Simulation summary

Crystal; Case; Functional; Remark; Core-level Al 2p3/2 binding energy (from the vacuum level of the adsorbate-free surface, calibrated to one measured line) [eV]
hydroxylated α-Al2O3(0001), with 5.1 terminal OH and 5.1 bridging OH per nm²; "surface Al atom (bonded to 3 O, and to F of the adsorbate; 1.7 Å below the adsorbate-free surface's top heavy atom) beside reacted HF (split into F (on Al) and H2O (with OH from the slab, with no bond to the surface)), coverage 0.73 per nm²"; PBEsol ΔSCF on r2SCAN+rVV10 geometries; "its lab check passed, but had no case like this; its calibration, in a metal, may not carry over; other products may be lower"; 79.71